First-principles data

Formula	Case	Theory	Remark	Result
reaction Rh(cod)(Cp)* → Rh(cyclo[CCHCHCHCH])(cod)* + H* on Rh(211) precovered with 11.2 H per nm²	1.78 nm² cell, cod: 1,5-cyclooctadiene	rev-vdW-DF2	this method missed its lab check on clean surfaces' barriers	E_a,app (from the gas-phase reactant) -1.24 eV; transition-state destabilization relative to the clean surface, both energies referenced to the gas (positive = less stable) 1.45 eV
reaction SiH2I2* → SiH2I* + I* on Si-terminated CoSi2(111) precovered with 1.8 PF3 per nm²	cell cross-section 1.12 nm^2	optB88-vdW//rev-vdW-DF2	the same calculation in rev-vdW-DF2 missed its lab check on clean surfaces' barriers; any barrier to entering the layer is left out	E_a,app (from the gas-phase reactant) -0.15 eV
reaction MoHCp(CO)3* → MoH(cyclo[CCHCHCHCH])(CO)3* + H* on Mo(110) precovered with 11.4 H per nm²	cell cross-section 1.75 nm^2	optB88-vdW//rev-vdW-DF2	the same calculation in rev-vdW-DF2 missed its lab check on clean surfaces' barriers; the barrier may be far too high, as the path may not begin at the reactant's lowest pose	E_a,app (from the gas-phase reactant) -2.37 eV
reaction Si2Cl6* → 2 SiCl3* on Co/Si-terminated CoSi(100) precovered with 0.6 iPr-dad per nm²	1.56 nm² cell, iPr-dad: 1,4-diisopropyl-1,4-diazabutadiene	rev-vdW-DF2	this method missed its lab check on clean surfaces' barriers; the saddle is mainly another motion than the bond's breaking; further bonds break past the saddle	E_a,app (from the gas-phase reactant) -1.44 eV
reaction Al(C2H5)3* → Al(C2H5)2* + C2H5* on the Al/Sc termination of Al3Sc(111) precovered by N(CH3)2 at 3.4 per nm²	cell cross-section 1.16 nm^2	rev-vdW-DF2	this method missed its lab check on clean surfaces' barriers; the layer rearranges into a higher form than its reference, and a lower one may exist; any barrier to entering the layer is left out	E_a,app (from the gas-phase reactant) 0.20 eV
CH3CH2I* → CH2CH2I* + H* on Ru(0001) with 1.9 nm⁻² of preadsorbed 1,3-cyclohexadiene	1.59 nm² cell, chd: 1,3-cyclohexadiene	rev-vdW-DF2	this method missed its lab check on clean surfaces' barriers; any barrier to entering the layer is left out; only an estimate, as no saddle converged; a reactant or product has no intact minimum; further bonds break past the saddle	E_a,app (from the gas-phase reactant) -0.28 eV
reaction PtCl2(CO)2* → PtCl2(CO)* + CO* on Si-terminated PtSi(011) (axes b < a < c) precovered with 3.8 CH3 per nm²	cell cross-section 1.58 nm^2	RPBE//rev-vdW-DF2	only an estimate, as no saddle converged; further bonds break past the saddle	E_a,app (from the gas-phase reactant) 0.34 eV
SiH3Cl* → SiH3* + Cl* on F-precovered, Si-terminated tetragonal MoSi2(112) (16.9 F/nm²)	cell cross-section 1.24 nm^2	RPBE//rev-vdW-DF2	the layer has a lower arrangement that the search missed; the surface itself rearranges; may include a further rebuilding of the surface	E_a,app (from the gas-phase reactant) 3.93 eV; transition-state destabilization relative to the clean surface, both energies referenced to the gas (positive = less stable) 3.27 eV
reaction Ni(CH2CHCH2)(Cp)* → Ni(CH2CCH2)(Cp)* + H* on Ni-terminated δ-Ni2Si(100) (axes b < a < c) precovered with 5.7 CH3 per nm²	cell cross-section 1.05 nm^2	rev-vdW-DF2	this method missed its lab check on clean surfaces' barriers; the layer rearranges into a higher form than its reference, and a lower one may exist; any barrier to entering the layer is left out	E_a,app (from the gas-phase reactant) 0.18 eV
C2H5 loss from surface-bound Zn(C2H5)(acac), Zn(C2H5)(acac)* -> Zn(acac)* + C2H5*, on Co(0001)	acac: acetylacetonate	r2SCAN+rVV10//rev-vdW-DF2	the same calculation in rev-vdW-DF2 missed its lab check	E_a,app (from the gas-phase reactant) -1.82 eV
reaction SiI3CH3* → CH3* + SiI3* on Si/Ti-terminated C54-TiSi2(131) (axes a < b < c)	-	optB88-vdW//rev-vdW-DF2	the same calculation in rev-vdW-DF2 missed its lab check; it probably has a faster way to split; only an estimate, as no saddle converged	E_a,app (from the gas-phase reactant) -2.06 eV
AlH(CH3)2* → Al(CH3)2* + H*, Al/Ni-terminated NiAl(110), 2.4 acac nm⁻² precoverage	1.64 nm² cell, acac: acetylacetonate	r2SCAN+rVV10//rev-vdW-DF2	the same calculation in rev-vdW-DF2 missed its lab check on clean surfaces' barriers	E_a,app (from the gas-phase reactant) -1.87 eV